Simulation summary

[r2SCAN meta-GGA] Pd-Cu-Zn compound PdCu5Zn4 (No. 12): Cu–Zn nearest-neighbor distance = 2.53 Å, shortest Cu–Cu distance = 2.60 Å, Pd–Zn nearest-neighbor distance = 2.60 Å
[r2SCAN meta-GGA] W2CrMn5B2 (tungsten chromium manganese boride) (No. 127): Mn–B nearest-neighbor distance = 2.11 Å, Cr–Mn nearest-neighbor distance = 2.45 Å, W–B nearest-neighbor distance = 2.49 Å
[r2SCAN+U] Cs2RbMo3F12 (cesium rubidium molybdenum fluoride) (No. 166): Mo–F nearest-neighbor distance = 2.02 Å, Rb–F nearest-neighbor distance = 2.83 Å, Cs–F nearest-neighbor distance = 2.91 Å
[r2SCAN meta-GGA] Ca-Mg-Au compound CaMg3Au4 (No. 123): Mg–Au nearest-neighbor distance = 2.83 Å, Ca–Au nearest-neighbor distance = 3.01 Å
[r2SCAN meta-GGA] Ag-Ga-Al compound Ag8GaAl2 (No. 12): Ag–Al nearest-neighbor distance = 2.73 Å, Ag–Ga nearest-neighbor distance = 2.78 Å
[r2SCAN meta-GGA] Nb-Ir compound Nb3Ir5 (No. 65): Nb–Ir nearest-neighbor distance = 2.71 Å
[r2SCAN meta-GGA] alpha-magnesium diphosphate: P–O nearest-neighbor distance = 1.50 Å, Mg–O nearest-neighbor distance = 1.96 Å
[r2SCAN meta-GGA] GaSnAsO6 (No. 163): As–O nearest-neighbor distance = 1.83 Å, Ga–O nearest-neighbor distance = 1.95 Å, Sn–O nearest-neighbor distance = 2.09 Å
[r2SCAN+rVV10] UICl2 (No. 63): U–Cl nearest-neighbor distance = 2.90 Å, U–I nearest-neighbor distance = 3.27 Å
[r2SCAN meta-GGA] AgBi2CuO2Se2 (P-4m2): Bi–O nearest-neighbor distance = 2.33 Å, Ag–Se nearest-neighbor distance = 2.65 Å, Cu–Se nearest-neighbor distance = 2.65 Å
[r2SCAN meta-GGA] Sc2Pd2BiSb (Pm): Sc–Pd nearest-neighbor distance = 2.70 Å, Pd–Sb nearest-neighbor distance = 2.72 Å, Pd–Bi nearest-neighbor distance = 2.78 Å
[r2SCAN+rVV10] CsTlBr3 (cesium thallium bromide) (No. 148): Tl–Br nearest-neighbor distance = 2.76 Å, Cs–Br nearest-neighbor distance = 3.69 Å